* unfunctionalized Cu₂O(111), ordered monolayer of the thiol C10H5F17S (R-SH → RS* + H*, R = 1H,1H,2H,2H-perfluorodecyl, H* on a surface anion), grafting density 3.23 molecules/nm², 1 per simulation cell: BEEF-vdW on rev-vdW-DF2 geometries (remark: not checked against measurements; a non-stoichiometric surface may be more stable; includes a rearrangement of the surface) per-molecule reaction energy ΔEr (from the uncoated surface and gaseous reactant, ΔEr < 0 favorable) -2.40 eV
* rhombohedral perovskite lanthanum aluminate, N_O, charge +3, atom: O with 1 N at 1.51 Å, 1 Al at 1.96 Å and 3 La at 2.47 to 2.85 Å, 1.5 Å from the defect: r²SCAN QTAIM atomic charge of O in the ground state -0.99 e, change in O Bader charge relative to the perfect crystal 0.56 e
* C in Fd-3m, interstitial F, in the lowest form on its migration path: r²SCAN (remark: this method missed its lab check) V_rel (q = +1, EF = VBM) 10.6 Å³, relaxation volume of the defect with charge +1, electron chemical potential at the CBM 11.4 Å³
* gas-phase dissociative electron attachment e⁻ + MoCp2Cl → MoCpCl⁻ + Cp: B2GP-PLYP-D3(BJ)//ωB97X-D3(BJ) (remark: not checked against measurements) thermodynamic energy threshold E_thr at 0 K 2.85 eV
* CH₃C* dissociation into CH₃* and C* on the Si-terminated CoSi₂(111) surface: rev-vdW-DF2 (remark: the surface itself rearranges) breaking C–C bond length in the transition state 2.01 Å, magnitude of the imaginary frequency at the transition state in the rigid-slab approximation 414 cm⁻¹, total net Bader charge of the adsorbed species in the TS geometry -1.45 e, ZPE correction to Ea,fwd -0.06 eV
* decomposition of adsorbed Ir(C₂H₅)(CO)₃ to adsorbed Ir(CO)₃ and adsorbed C₂H₅ on the Ir(111) surface: harmonic transition-state theory on rev-vdW-DF2 (remark: this method missed its lab check on barriers; the barrier may be far too high, as the path may not begin at the reactant's lowest pose) log10 of the backward rate constant in site⁻¹ s⁻¹ at 300 °C and unit coverages 0.4
* a 6-atom Mg cluster on W(110), lowest form found, unreacted with the surface: RPBE (remark: the same calculation in r2SCAN+rVV10 missed its lab check; a larger cell may hold a lower, longer shape) binding energy per atom relative to isolated adatoms (positive = bound) 0.12 eV, detachment energy of one atom to an isolated adatom 0.21 eV, formation energy per atom with respect to bulk metal -0.55 eV, cohesive energy per atom of the adsorbed cluster, including its bonding to the surface, vs. free atoms (positive = bound) 1.88 eV, ΔE of fission into supported clusters of size 4 and 2 0.34 eV, ΔE of fission into supported clusters of size 3 and 3 0.32 eV
* an isolated pair of neutral P and Ar atoms, lowest electronic state found, relative to the separate atoms: scalar-relativistic MP2 (remark: not checked against measurements) interaction potential at an internuclear distance of 2.8 Å 0.342 eV, interaction potential at an internuclear distance of 3 Å 0.165 eV, interaction potential at an internuclear distance of 3.25 Å 0.056 eV, interaction potential at an internuclear distance of 3.5 Å 0.010 eV
* gaseous GaH2(OH)⁻, doublet, anion of: dihydrido(hydroxo)gallium: ωB97X-D3(BJ) zero-point energy EZP 0.662 eV, lowest harmonic vibrational wavenumber 217 cm⁻¹, highest vibrational frequency in the harmonic approximation 3897 cm⁻¹
* amorphous phase of In-Ga-Zn-O with 2:2:1 cation stoichiometry, O atom (neighbours Ga at 1.83 Å (which has 4 O), In at 2.20 Å (6 O), In at 2.27 Å (6 O); H at 2.10 Å; 2.1 Å from the defect) at interstitial H (charge 0; as H on metal; nearest metals In at 2.3 Å, Ga at 2.3 Å, In at 2.4 Å, Ga at 2.4 Å and Ga at 2.9 Å): r²SCAN (remark: a learned potential made the glass; this form is never the stable one in HSE06) local s spin magnetization inside the PAW sphere 0.008 electrons, p-projected spin density integrated over the atomic PAW sphere 0.106 electrons
* tetragonal P42/nmc Hf₀.₅Zr₀.₅O₂ co-doped with La on 6.25% of cation sites and F on 3.12% of anion sites, zero external stress, random alloy modelled by one Hf₁₅Zr₁₅La₂O₆₂F₂ SQS: r2SCAN+rVV10 (remark: this method missed its lab check) mean static dielectric constant at fixed strain 54.1, lowest principal clamped static permittivity ε^S 20.1, intermediate principal static dielectric constant at constant strain 66.8, largest principal low-frequency dielectric constant, clamped (fixed strain) 75.5
* gas-phase reaction NiBr2 + H2 → NiHBr + HBr: CCSD(T)//PBE0-D3(BJ) (remark: not checked against measurements; the saddle lies below the separated products; the program warned about an electronic state; a large T1 diagnostic; oxidative addition wasn't searched) enthalpy of activation at 298 K (one step, relative to separated reactants) 108.0 kJ mol⁻¹
* copper (Cu) in Fm3̄m, substitutional Fe on the Cu site at the (111) extrinsic stacking fault: PBEsol on r2SCAN geometries (remark: not checked against measurements) ΔE_seg (site adjacent to the fault plane, nearest position, negative = segregation favored) 0.004 eV
* nickel monosilicide (NiSi) in Pnma, stoichiometric compound: r2SCAN + transition-state theory with r2SCAN vibrations (remark: this method missed its lab check on diffusion in compounds; a lower path may exist) Ea of Si net-transport diffusivity (not tracer) at 300 °C, ∥ c 2.93 eV, lg D of Si parallel to c at 100 °C, mass-transport diffusivity rather than tracer diffusivity, D in cm² s⁻¹ -40.5, lg D of Si parallel to c at 300 °C, mass-transport diffusivity rather than tracer diffusivity, D in cm² s⁻¹ -26.7, lg D of Si parallel to c at 400 °C, mass-transport diffusivity rather than tracer diffusivity, D in cm² s⁻¹ -22.9, pre-exponential factor of the net-transport (non-tracer) diffusion coefficient of Si along the c axis 0.1 cm²/s, c-axis diffusion activation volume of Si for net transport, not tracer diffusion 1.25 atomic volumes
* the reaction 2 Rh(acac)(CO)2(g) + 11 AlH3(N(CH3)3)(g) → Rh2Al9(s) + 2 AlH2(acac)(g) + 11 N(CH3)3(g) + 4 CO(g) + 29/2 H2(g), acac: acetylacetonate: rev-vdW-DF2 (remark: this method missed its lab check, putting depositions too far uphill) electronic energy of reaction -5.28 eV, thermodynamic driving force as ΔG of reaction at 200 °C, each gas at 1 bar -17.02 eV, thermodynamic driving force as ΔG of reaction at 300 °C, each gas at 1 bar -19.26 eV, thermodynamic driving force as ΔG of reaction at 400 °C, each gas at 1 bar -21.53 eV
* HfO₂/SiO₂ gate stack on Si(001), Si atom (bonded to 4 Si at 2.32 to 2.38 Å; 1.8 Å into the Si from the Si/SiO2 interface at the channel's lower face) in a stack: HSE06 ΔSCF (remark: atoms' shifts narrowly missed their lab check; one small model of the interface; the frozen core made Si's shifts 12% too large in test molecules) Si 2p CLS vs. mean BE inside the Si -0.18 eV
* interstitially incorporated Sc in amorphous Si₃N₄, electron chemical potential at midgap: HSE06 on r2SCAN geometries (remark: not checked against measurements; a learned potential made the glass; the guest binds to a flaw of the glass in some cells) equilibrium charge state 1 e
* dissociative attachment process e + SiCl₃(NSi₂H₆) → Cl⁻ + SiCl₂(NSi₂H₆) in the gas phase: B2GP-PLYP-D3(BJ)//ωB97X-D3(BJ) (remark: not checked against measurements) thermodynamic energy threshold E_thr at 0 K 1.21 eV
* gas-phase reaction PH2(tBu) + H2O → PH2(OH) + isobutane: transition-state theory on PBE0-D3(BJ) (remark: not checked against measurements; the barrier from the reactants' complex may be much higher) common logarithm of the pseudo-unimolecular rate constant in s⁻¹ at 200 °C with the co-reactant at 100 Pa -29.1, common logarithm of the pseudo-unimolecular rate constant in s⁻¹ at 300 °C with the co-reactant at 100 Pa -23.5, common logarithm of the pseudo-unimolecular rate constant in s⁻¹ at 400 °C with the co-reactant at 100 Pa -19.6
* surface-hydroxylated (0001) α-Al₂O₃ (areal density of bridging OH = 15.3 nm⁻²), intact adsorbed SiCl2, surface coverage 0.73 nm⁻²: r2SCAN on r2SCAN+rVV10 geometries adsorbate-induced vacuum level shift relative to the adsorbate-free surface 1.15 eV
* amorphous Si3N4 with 4.3 NH2 and 4.3 NH per nm², reaction [C2F3O2]* + Ru(tmm)(CO)3 → [C2F3O2]Ru(tmm)(CO)2* + CO (Ru(tmm)(CO)3 = tricarbonyl(trimethylenemethane)ruthenium) at a full inhibitor layer of CF3COOH (bound by CF3COOH + NH2* → C2O2F3* + NH3; 3.4 per nm²), less one molecule per cell,, 1.16 nm² cell, gas at 10 Pa: transition-state theory on optB88-vdW//r2SCAN+rVV10 (remark: not checked against measurements; an unconfirmed saddle; its edge-sharing tetrahedra may be unusually reactive; one patch of a glass that a learned potential made; the separated products may be too high; the slab has a lower form; with estimated vibrations) log10 of the site-normalized net reaction rate in s⁻¹ at 150 °C, with competing channels neglected -11.5, log10 of the site-normalized net reaction rate in s⁻¹ at 250 °C, with competing channels neglected -9.3, log10 of the site-normalized net reaction rate in s⁻¹ at 350 °C, with competing channels neglected -7.8
* gaseous FeCpCl, name: chloro(cyclopentadienyl)iron: B2GP-PLYP-D3(BJ)//ωB97X-D3(BJ) (remark: not checked against measurements) ionization energy without geometry relaxation 8.44 eV, vertical electron affinity (VEA) 1.27 eV, adiabatic electron affinity EA_ad 1.29 eV, negative-ion vertical detachment energy 1.30 eV
* isolated neutral Te–W diatomic system, lowest-energy state found, with respect to the isolated atoms: scalar-relativistic LDA (remark: not checked against measurements) interaction potential at an internuclear distance of 0.4 Å 8336.2 eV, interaction potential at an internuclear distance of 0.45 Å 5757.7 eV, interaction potential at an internuclear distance of 0.5 Å 4109.0 eV, interaction potential at an internuclear distance of 0.6 Å 2244.5 eV, interaction potential at an internuclear distance of 0.7 Å 1281.1 eV, interaction potential at an internuclear distance of 0.8 Å 754.4 eV
* the reaction Ti(CH3CH(CH3)O)4* + H* → Ti(CH3CH(CH3)O)3* + CH3CH(CH3)OH* on N/Ti-terminated TiN(100): harmonic transition-state theory on optB88-vdW//rev-vdW-DF2 (remark: the same calculation in rev-vdW-DF2 missed its lab check on barriers; the saddle is only one stage's, and another may be higher; DFT didn't follow the whole path) log10 of the site-normalized forward rate constant in s⁻¹ at unit coverages, 200 °C -6.4, log10 of the site-normalized forward rate constant in s⁻¹ at unit coverages, 300 °C -2.8, log10 of the site-normalized forward rate constant in s⁻¹ at unit coverages, 400 °C -0.2, log10 of the backward rate constant in site⁻¹ s⁻¹ at 300 °C and unit coverages 10.6